1. trigonal Ti3Pt3Pb2Si (P3m1), keeping the Ti3Pt3Ge2Si lattice: r²SCAN mean nearest-neighbour (NN) spacing 2.494 Å, mean bond length between the Pb site and its 4 nearest neighbours 2.610 Å